acetylacetone (enol) adsorbed on bare α-MoO3(010), molecular adsorption, coverage 0.77 nm⁻² | r²SCAN+rVV10 | smallest interatomic distance between non-bonded adsorbate H and surface O atoms 2.25 Å | largest O-H bond length change upon adsorption -0.017 Å
2H-MoS2, H in an interstitial position (H_i), 2H polytype, at the measured lattice, charge -1, Cs symmetry, local vibrational mode: the 2nd highest of 3, a bend or wag of H across its bond to S | RPBE | harmonic vibrational frequency 725 cm-1
amorphous SiO2 with 4.1 OH per nm², carrying the product of O-H* + Ru(dmpd)2 → O-Ru(dmpd)* + Hdmpd, H2 adsorbed, slab cell with a surface area of 1.45 nm² | transition-state theory on HSE06-D3(BJ)//r²SCAN+rVV10 (remark: not checked against measurements; one patch of a glass that a learned potential made; the precursor's own reaction is doubtful; the slab has a lower form) | k_B T² d ln k_des/dT for molecular desorption at 250 °C 0.47 eV | 150 °C rate constant for desorption as the intact molecule, as log10(k/s⁻¹) 9.9 | 250 °C rate constant for desorption as the intact molecule, as log10(k/s⁻¹) 10.9 | 350 °C rate constant for desorption as the intact molecule, as log10(k/s⁻¹) 11.7 | 450 °C rate constant for desorption as the intact molecule, as log10(k/s⁻¹) 12.2
N(Si)2 dangling-bond defect near the interfaces of Si3N4 with the polar faces of GaN, 3.3 Å into the amorphous Si3N4 from interface 1, the Ga face, (0001), of GaN against Si3N4, total charge +1, reaction: N-H + H on an anion → bare N + H2 | HISS (remark: one path at one site in one model; not checked against measurements) | initial state energy (E_IS) with respect to the isolated neutral DB, gaseous H2 and a hole at the GaN valence band edge -4.92 eV
free-standing (-111) slab of monoclinic (P21/c) HfO2 with 3 cation layers, each face losing 4 O per 44 Å² and gaining 2 F for every O lost | r²SCAN+rVV10 (remark: not checked against measurements; the k-mesh can miss a band edge) | electron affinity measured from the bulk E_C to the mean of the two surface vacuum levels 5.31 eV
CH3C(CH2)CH3 + O → CH3C(CH2)CH2 + OH reaction with all species adsorbed on W(110) | r²SCAN+rVV10//rev-vdW-DF2 (remark: the same calculation in rev-vdW-DF2 missed its lab check) | ΔE‡ from the separately adsorbed reactants 1.39 eV
gaseous BCl3(thf), name: trichloro(tetrahydrofuran)boron | ωB97X-D3(BJ) | minimum B–Cl distance between central atom and ligand 1.817 Å | longest B–Cl distance from the central atom to a ligand 1.838 Å | B–O distance 1.579 Å | Cl-B-Cl bond angle 113 degrees | angle between the B–Cl and B–O bonds 106 degrees
AlH* → Al* + H* on Ir(111) | rev-vdW-DF2 (remark: an earlier saddle may be higher) | Al–H distance in the transition state, breaking bond 2.77 Å | abs(ν_imag) at the TS, rigid slab 383 cm-1 | transition-state net Bader charge of the adsorbate 1.30 e | ZPE(TS) − ZPE(reactant state) -0.03 eV
a-InGaZnO (In:Ga:Zn = 2:1:1), O atom (bonded to 3 In; 3.81 Å from the defect) at an O vacancy holding one H (charge -1; as H on metal; the missing O was bonded to 3 In and 1 Zn; nearest metals In at 2.0 Å, In at 2.1 Å, Zn at 2.3 Å, In at 2.5 Å and Zn at 3.3 Å) | DFT-r2SCAN (remark: not checked against measurements; a learned potential made the glass; it may ionize in a larger cell; metals trap two of the electrons, and in HSE06 such forms are almost never as stable as charge +1; includes a lasting rearrangement of the glass; without the cell's charged background, about 0.2 eV higher per unit of positive charge; with the core hole its sign may differ) | O 1s XPS binding energy shift (initial-state approximation) referenced to the mean of all O sites in the defect-free film -0.54 eV | initial-state O 1s core-level binding energy shift relative to the same atom in the defect-free structure 0.21 eV
Ge, substitutional Se dopant (Se_Ge), spin state with total moment 1 μB for defect charge +1 and 0 μB for defect charge 0 | DFT-r2SCAN (remark: depends on the cell's size; such values missed their lab check) | Franck–Condon energy E_FC in final charge state +1, from the ground-state geometry of initial charge state 0 0.01 eV | S_HR in charge state +1, from the geometry of charge state 0 0.29 | effective mode energy in charge state +1, one-dimensional +1/0 configuration coordinate 21 meV | Franck–Condon energy E_FC in final charge state 0, from the ground-state geometry of initial charge state +1 0.01 eV | S_HR in charge state 0, from the geometry of charge state +1 0.28 | effective mode energy in charge state 0, one-dimensional +1/0 configuration coordinate 20 meV
Si, Ta in an interstitial position (Ta_i), charge 0, spin 1/2, about C3v symmetry, nucleus: Si with 4 Si at 2.35 to 2.48 Å and 1 Ta at 2.73 Å, 2.73 Å from the atom with the most spin, mean of 3 alike | DFT-HSE06 (remark: sensitive to the k-mesh; the isotropic part lacks core polarization) | isotropic part of the ²⁹Si hyperfine tensor -7.90 MHz | anisotropic ²⁹Si hyperfine constant b (A∥ = a + 2b) -9.42 MHz
zirconium nitride ZrN (space group Fm-3m), Na in an interstitial position (Na_i) | DFT-r2SCAN (remark: not checked against measurements) | dissolution energy of Na, referenced to bulk Na 8.60 eV
gas-phase reaction Si(NMe2)3(dmp) → Si(NMe2)3 + dmp, dmp: 3-dimethylaminopropyl | a collision-limit estimate on r²SCAN-D4//PBE0-D3(BJ) (remark: not checked against measurements) | log10 of an upper bound on the high-pressure rate constant in s⁻¹ at 200 °C -15.1 | log10 of an upper bound on the high-pressure rate constant in s⁻¹ at 300 °C -8.6 | log10 of an upper bound on the high-pressure rate constant in s⁻¹ at 400 °C -4.1
the gas-phase dissociative electron attachment e⁻ + Fe(CO)3 → Fe(CO)2⁻ + CO | PBE0-D3(BJ)//ωB97X-D3(BJ) (remark: not checked against measurements; a ground state's spin is unsure) | thermochemical reaction threshold ΔE(0 K) 0.47 eV
Au (space group Fm-3m), P in an interstitial position (P_i) | LAK + defect scattering theory | Δρ_0/c in the dilute limit 9.92 μΩ cm per at.%
O vacancy with added H near the amorphous Al2O3/amorphous InGaZnO4 interface, z = 1.6 Å into amorphous InGaZnO4, with z = 0 at interface 2 | DFT-HSE06 (remark: one site in one model; the passivant doesn't stay bonded at the defect; its depth differs with its charge) | net spin magnetic moment in charge state +3 0.00 μ_B | minimum bond length at the H atom (H–O bond), charge state +3 0.980 Å | Q(H) from IAO analysis, charge state +3 0.38 e
gaseous Ta(OMe)3, name: trimethoxotantalum | ωB97M-V//ωB97X-D3(BJ) (remark: not checked against measurements; the ion is at best metastable) | electron affinity (adiabatic) -0.43 eV
non-crystalline InGaZnO4, O atom (bonded to 2 In, 1 Ga and 1 Zn; 3.20 Å from the defect) at an O vacancy (charge 0; the missing O was bonded to 2 In and 1 Zn; nearest metals In at 1.7 Å, In at 2.0 Å, Zn at 2.6 Å, Ga at 3.4 Å and Ga at 3.7 Å) | DFT-r2SCAN (remark: such values missed their lab check; a learned potential made the glass) | ¹⁷O C_Q -1.80 MHz | η (EFG) 0.84
the gas-phase reaction AlMe2(StBu) → AlMe2 + StBu | ωB97M(2)//PBE0-D3(BJ) (remark: not checked against measurements) | bond strength as the dissociation enthalpy at T = 298 K 389.9 kJ/mol
glassy Ta2O5, one N2 molecule, guest stationary in the most stable position of one cell, its centre 2.61 Å from the nearest atom of the empty glass, nearest guest–host pair N–O at 2.59 Å | r²SCAN+rVV10 (remark: a learned potential made the glass) | highest harmonic frequency of the guest (host atoms fixed) 2500 cm-1 | guest harm. vib. freq. (2nd highest, glass fixed) 230 cm-1 | ω_harm of the guest (3rd highest mode, fixed host) 220 cm-1 | 4th highest harmonic frequency of the guest (host atoms fixed) 170 cm-1 | 5th highest harmonic frequency of the guest (host atoms fixed) 130 cm-1 | 6th highest harmonic frequency of the guest (host atoms fixed) 90 cm-1
initially clean amorphous Al2O3 after adsorption of 2.7 HF/nm², A = 1.11 nm² per surface cell | r²SCAN+rVV10 (remark: a rebuilt layer, which a real surface needn't reach; one patch of a glass that a learned potential made) | initial mean Bader charge of surface Al later bonded to 1 added F 2.58 e | q_Al from Bader analysis, averaged over surface Al with 1 bonded added F, after modification 2.60 e | ⟨d(Al–O)⟩ of the intact back bonds before modification for surface Al bonded to 1 of the added F atoms 1.802 Å | mean Al–O back-bond length after modification, intact back bonds of surface Al bonded to 1 added F 1.847 Å
the gas-phase reaction Zr(OiPr)4 → Zr(OH)(OiPr)3 + propene | ωB97M-V//PBE0-D3(BJ) (remark: not checked against measurements) | enthalpy of activation at 298 K (one step) 268.8 kJ/mol | single-step Gibbs free energy barrier at 298 K and 1 bar 268 kJ/mol | single-step Gibbs free energy barrier at 500 K and 1 bar 267 kJ/mol | single-step Gibbs free energy barrier at 700 K and 1 bar 266 kJ/mol
TiSi2 (space group Cmcm), interstitial Si | RPBE + transition-state theory with r²SCAN vibrations (remark: the same calculation in r2SCAN missed its lab check on diffusion in compounds) | log₁₀ of the defect's own diffusivity parallel to b (cm²/s, not multiplied by defect concentration) at 300 °C -12.1
reactant complex of the gas-phase oxygen transfer Rh(acac) + N2O → RhO(acac) + N2, triplet; acac: acetylacetonate | ωB97X-D3(BJ) (remark: a ground state's spin is unsure) | molar entropy at 298 K and 1 bar referenced to the isolated reactants -140.7 J/(mol K)
clean Ru(0001) surface, reaction Ru(EtCp)2 → C14H17Ru* + H* (by C-H scission; Ru(EtCp)2 = bis(ethylcyclopentadienyl)ruthenium) at a full inhibitor layer of butylphosphonic acid (bound by BuPO3H2 → PC4H10O3* + ½ H2; 5.7 per nm²), less one molecule per cell,, slab cell with a surface area of 1.57 nm² | rev-vdW-DF2//r²SCAN+rVV10 (remark: not checked against measurements; the reference layer relaxed to a lower form) | energy of the transition state with respect to the separated reactants 1.68 eV | activation barrier relative to the adsorbed state 2.35 eV | TS energy on the inhibited surface relative to that on the uninhibited surface, each at its best site 3.51 eV | energy change of reaction from isolated reactants to adsorbed products 1.61 eV
gas-phase dissociation InMe2(Me-amd)⁺ → InMe2⁺ + Me-amd, Me-amd: N,N'-dimethylacetamidinato | ωB97M-V//ωB97X-D3(BJ) (remark: not checked against measurements) | energy change on dissociation at 0 K 2.30 eV
N(CH3)2/CoSi(100), Co/Si-terminated surface, lateral cell area: 1.17 nm² | optB88-vdW//rev-vdW-DF2 (remark: not checked against measurements) | Ē_f per adsorbate (θ = 0.9 nm⁻², zero of energy: CH4(g), NH3(g), H2(g)) 0.69 eV | Ē_f per adsorbate (θ = 1.7 nm⁻², zero of energy: CH4(g), NH3(g), H2(g)) 0.70 eV | Ē_f per adsorbate (θ = 2.6 nm⁻², zero of energy: CH4(g), NH3(g), H2(g)) 0.75 eV | Ē_f per adsorbate (θ = 3.4 nm⁻², zero of energy: CH4(g), NH3(g), H2(g)) 0.81 eV | Ē_f per adsorbate (θ = 4.3 nm⁻², zero of energy: CH4(g), NH3(g), H2(g)) 0.91 eV | Ē_f per adsorbate (θ = 5.1 nm⁻², zero of energy: CH4(g), NH3(g), H2(g)) 1.18 eV
CH3CC + O → CH2CC + OH reaction with all species adsorbed on Mo(321) | rev-vdW-DF2 | C–H distance in the transition state, breaking bond 1.53 Å | r(H···O) of the newly forming bond in the transition structure 1.16 Å | abs(ν_imag) at the TS, rigid slab 1151 cm-1 | transition-state net Bader charge of the adsorbate -2.16 e | ZPE(TS) − ZPE(reactant state) -0.13 eV
β-Ga2O3, Co-on-Ga substitution (Co_Ga), charge -1, spin 3/2, on the Ga site with 6 O at a mean 2.00 Å, about Cs symmetry, nucleus: O with 3 Ga at 1.84 to 2.03 Å and 1 Co at 2.09 Å, 2.09 Å from the atom with the most spin, mean of 3 alike | DD-PBE0 on HSE06 geometries (remark: the sign means little, as η is near 1) | electric quadrupole interaction constant eQV_zz/h of O-17 -3.24 MHz
a-Si3N4 with 4.3 NH2/nm² and 4.3 NH/nm², reaction C5H7O2* + H2 → Hacac + H* at a full inhibitor layer of acetylacetone (enol) (bound by Hacac + NH2* → C5H7O2* + NH3; 3.4 per nm²), slab cell with a surface area of 1.16 nm² | rev-vdW-DF2//r²SCAN+rVV10 (remark: r2SCAN+rVV10 missed its lab check on layers' densities and losses; its edge-sharing tetrahedra may be unusually reactive; one patch of a glass that a learned potential made; the slab has a lower form) | energy change of reaction from isolated reactants to adsorbed products 0.13 eV | reaction energy including product desorption, relative to the separated reactants 0.73 eV | desorption energy of the gaseous by-product 0.61 eV
a-InGaZnO (In:Ga:Zn = 3:1:2), O atom (bonded to 4 In at 2.14 to 2.22 Å), melt-quench model no. 7, without defects | LAK on r²SCAN geometries (remark: such values missed their lab check; a learned potential made the glass) | ¹⁷O C_Q -1.86 MHz
the gas-phase ion-pair formation e⁻ + Hf(NEt2)2 → Hf(NEt2)⁺ + NEt2⁻ + e⁻ | B2GP-PLYP-D3(BJ)//ωB97X-D3(BJ) (remark: not checked against measurements) | thermochemical reaction threshold ΔE(0 K) 8.90 eV